Computed values

formula	space group	case	method	remark	result
Rh5V (010)	Cmmm	11.2-Å-thick slab	r²SCAN	-	surface energy per unit area 2.33 J m-2
Ga4Fe4Y3	I-42m	neutral vacant yttrium site, 33-atom supercell	SCAN+rVV10	-	N(E) within ~0.4 eV of E_F 0.676 states/eV per atom; spin polarisation in the vicinity of the Fermi level -15.19 %
Bi5Ba8Se	I-4	neutral vacant bismuth site (site 1 of 2), 28-atom supercell	HSE12s	-	N(E) within ~0.4 eV of E_F 0.103 states/eV per atom
CrB-type ZrSi	-	tin substituting for silicon, 1-in-12 replacement	r²SCAN	-	N(E) within ~0.4 eV of E_F 0.335 states/eV per atom
Cu2TiHfGe4	P4mm	tungsten substituting for titanium, 1-in-4 replacement	r²SCAN+SOC	-	N(E) within ~0.4 eV of E_F 0.293 states/eV per atom
Al2InScN4	P3m1	neutral vacant indium site, 32-atom host supercell, chemical potentials taken from the elemental phases	SevenNet-0 (machine-learned potential)	-	ΔE_f 4.96 eV
Rb2MgCrH6	P-3m1	-	SevenNet-l3i5 (machine-learned potential)	-	mean atomic volume 16.8 Å³ per atom
Ag2AsSe3 (010)	Imm2	12.0-Å-thick slab	HSE06	-	N(E) within ~0.2 eV of E_F 0.165 states/eV per atom
ordered Ge0.5Si0.5O2 (001)	P2_1/c	7.0-Å-thick slab	SevenNet-l3i5+D3(BJ) (machine-learned potential)	-	surface energy per unit area 1.91 J m-2
CoSbTe	P2_1/c	-	HSE06	doubtful: it includes the strain energy of another functional's geometry	ΔH_f -0.23 eV per atom
VMg2I6	C2/m	freestanding sheet, 1L nanosheet	HSE12	-	conduction band minimum below the vacuum level 2.33 eV
Ti3MgC	Pm-3m	-	LDA	-	N(E) within ~0.4 eV of E_F 0.677 states/eV per atom
ZrHf3N3 (11-20)	R3m	6.4-Å-thick slab	HSE06	-	theoretical band gap 0.00 eV
Zn2Ag4Ca (101)	I4/mmm	12.5-Å-thick slab	vdW-DF-cx	-	WF 3.94 eV
Ga2Cs2As2O	-	(110) surface slab, around 8 Å in thickness, indices relative to the ordered structure's axes, outermost Cs exchanged for Tl	HISS	-	theoretical minimum direct band gap 2.288 eV
CrCaF6	R-3	zinc substituting for calcium, 1-in-4 replacement	PBEsol	-	substitution energy 5.48 eV
Cu5AgNi2 (110)	Pmm2	4.2-Å-thick slab	PBEsol	-	WF 5.03 eV
IrCr	P-6m2	palladium substituting for iridium, 1-in-18 replacement	r²SCAN	-	N(E) within ~0.4 eV of E_F 0.914 states/eV per atom
rock-salt KBr	Fm-3m	Na substituting for K, 1 in 16	LAK	-	substitution energy 0.54 eV
VMoTe4	Cm	freestanding sheet, 1L nanosheet	r²SCAN+D3(BJ)	doubtful	WF 4.93 eV
damiaoite (In2Pt)	-	cadmium substituting for platinum, 25% Cd doping	PBEsol	-	N(E) within ~0.4 eV of E_F 0.385 states/eV per atom
Al2ZnNi2	P4/mbm	-	PET-OMat-S (machine-learned potential)	-	single-crystal elastic constant C44 89.21 GPa; Hill-averaged Poisson ratio 0.294
SnTiS2Se2 (110)	Imm2	15.3-Å-thick slab	PBEsol	-	surface energy per unit area 0.28 J m-2
CrCsSe2	R-3m	neutral vacant cesium site, 52-atom supercell	PBEsol	-	total spin moment per cell 38 μ_B; maximum local spin moment 3.005 μ_B
Rh9La3P2	P-3m1	neutral vacant phosphorus site, 28-atom supercell	HSE06	-	N(E) within ~0.4 eV of E_F 0.614 states/eV per atom
D019 SnTi3 (10-10)	P6_3/mmc	5.1-Å-thick slab	r²SCAN+SOC	doubtful: it includes the strain energy of another functional's geometry	surface energy per unit area 1.64 J m-2
NiCo2Ta	R-3m	-	PBEsol	-	single-crystal elastic constant C33 481.0 GPa; single-crystal elastic constant C44 114.8 GPa; Hill-averaged Poisson ratio 0.293; speed of sound (longitudinal, polycrystalline) 5.852 km/s; polycrystalline shear wave velocity 3.167 km/s; Debye temperature from elastic constants 464.2 K
Ga2AgAsSeS	C222_1	-	PET-OMat-S (machine-learned potential)	-	VRH shear modulus G 24.19 GPa; isotropic Young's modulus in the Voigt–Reuss–Hill (VRH) scheme 63.27 GPa; highest Γ-point phonon frequency of the simulation cell 300.3 cm⁻¹; energy relative to the composition-weighted average of AgGa2AsSe2 and AgGa2AsS2 in their I-4m2 forms -1.296 meV/atom; Hill-averaged Poisson ratio 0.308; speed of sound (longitudinal, polycrystalline) 4.174 km/s
AgPdMgSr (11-20)	R3m	4.6-Å-thick slab	r²SCAN	doubtful	WF 3.48 eV
LaPd2GeSb	P4/nmm	(110) surface, 6.7 Å film	HSE12	-	WF 4.10 eV
ZnIr5Nb4 (110)	P4/mmm	8.1-Å-thick slab	r²SCAN	-	WF 4.54 eV
Ga2In2CdZnSe4Te4	C2	-	HSE06	-	theoretical band gap 1.68 eV